When the band of the antisymmetric C-H stretch of CH3 bonded to Si (4 modes per cell) at the reacting site after the step O-H* + SiMe3(OEt) → O-SiMe2(OEt)* + CH4 on amorphous SiO2 with 4.1 OH per nm² (1.5 nm² cell) is calculated with rev-vdW-DF2 (remark: one small patch, and a learned potential made the glass; the product may have lower forms), the mean bond length ⟨r⟩ of the stretching bonds is 1.102 Å.
When the band of the antisymmetric Al-O stretch of O bonded to three Al and Hf (mixed with the motion of the slab's own bonds; one mode per cell) at the reacting site after the step O-H* + HfCl4 → O-HfCl3* + HCl on amorphous Al$_2$O$_3$ with a surface OH density of 7.2 nm⁻² (lateral cell size 1.1 nm²) is calculated with PBEsol (remark: one small patch, and a learned potential made the glass; other bonds also changed, which the equation doesn't show; the product may have lower forms), the mean bond length ⟨r⟩ of the stretching bonds is 1.867 Å.
We ran rev-vdW-DF2 on the band of the C-C stretch of CH3 bonded to C (mixed with the rock of CH3 bonded to C; the higher in wavenumber of 2 such; one mode per cell) at the reacting site after the step O-AlMe(OiPr)* + H2O → O-Al(OH)(OiPr)* + CH4 (earlier: AlMe2(OiPr) monomer binds at O-H and loses Me as CH4) on amorphous InGaZnO$_4$ with a surface OH density of 6.9 nm⁻² (lateral cell size 1.2 nm²) (remark: one small patch, and a learned potential made the glass; the product may have lower forms) and found that its mean bond length ⟨r⟩ of the stretching bonds is 1.521 Å.
We ran rev-vdW-DF2 on the band of the antisymmetric N-H stretch of weakly hydrogen-bonded NH2 bonded to Si (2 modes per cell) at the reacting site after the step N-H* + Mo(NtBu)2(NMe2)2 → N-Mo(NtBu)2(NMe2)* + HNMe2 on β-Si3N4(0001) with 6.0 NH2 and 6.0 NH per nm² (1.5 nm² cell) (remark: the product may have lower forms) and found that its mean bond length ⟨r⟩ of the stretching bonds is 1.020 Å.
We ran rev-vdW-DF2 on the band of the O-H stretch of OH bonded to Hf (one mode per cell) at the reacting site before the step O-H* + MoOCl4 → O-MoOCl3* + HCl on hydroxylated m-HfO$_2$(-111) with 2.3 terminal and 2.3 bridging OH groups per nm² (lateral cell size 1.3 nm²) (remark: other bonds also changed, which the equation doesn't show) and found that its mean bond length ⟨r⟩ of the stretching bonds is 0.972 Å.
We ran rev-vdW-DF2 on the band of the symmetric C-H stretch of CH2 bonded to C and Ru (one mode per cell) at the reacting site after the step Pt(MeCp)Me3 → C9H15Pt* + H* (Pt(MeCp)Me3 dissociates at a C-H bond of the ring's methyl) on clean Ru(0001) surface (lateral cell size 1.0 nm²) (remark: the product may have lower forms) and found that its mean bond length ⟨r⟩ of the stretching bonds is 1.099 Å.
When the band of the Al-Mo stretch of Mo bonded to four Al, two Cl and O (mixed with the motion of the slab's own bonds; one mode per cell) at the reacting site after the step MoO2Cl2 → MoOCl2* + O* on bare Al(111) (1.1 nm² cell) is calculated with PBEsol (remark: the product may have lower forms), the mean bond length ⟨r⟩ of the stretching bonds is 2.599 Å.
We ran PBEsol on the band of the symmetric N-C stretch of CH3 bonded to N (the higher in wavenumber of 2 such; 3 modes per cell) at the reacting site after the step Hf(NMe2)4 → Hf(NMe2)3* + NMe2* on clean germanium (100) surface with p(2×2) dimer buckling (lateral cell size 1.3 nm²) (remark: another conformer than in r2SCAN+rVV10; the product may have lower forms) and found that its mean bond length ⟨r⟩ of the stretching bonds is 1.444 Å.